Calculated properties

crystal  symmetry  system  functional  result
GaRh2CaSi  I4mm, No. 107  at 10 GPa  OFR2  DOS within ~0.2 eV of E_F 0.404 states/eV per atom
GaCuMo2  Pmmm, No. 47  -  DFT (PBEsol)  DOS within ~0.2 eV of E_F 0.536 states/eV per atom; average band velocity magnitude at E_F 5.387 10⁵ m/s; unscreened plasma energy averaged over polarisation directions 6.060 eV; direction-averaged ρλ 8.785 10⁻¹⁶ Ω m²
V4MoSc  F-43m, No. 216  -  hybrid DFT (HSE06)  DOS within ~0.2 eV of E_F 1.524 states/eV per atom
Pt4Cu  I4/m, No. 87  -  r²SCAN-L  DOS within ~0.2 eV of E_F 1.299 states/eV per atom